Calculated properties

## CuLa$_3$S$_7$Zr in P6$_3$, biaxial ε$_∥$ = +2.4%, (10-10) plane
HISS results
calculated smallest direct gap: 3.197 eV
hole mass (harmonic mean over directions): 1.162 m_e

## CsCuF3 in P4/mbm
PBEsol+U results
magnetic moment: 0.2 μB/atom